Q: What does DFT-r2SCAN give for InAlP2 (space group P-4m2) in which Be replaces 3.12% of the Al atoms (3.4×10²⁰ cm⁻³) (non-SOC calculation, ordered alloy host at its undoped r2SCAN lattice constants, periodic neutral impurity array) (remark: the same calculation in HSE06 missed its lab check)?
A: The theoretical change in the band gap on doping (between the host-like band edges) is -0.014 eV.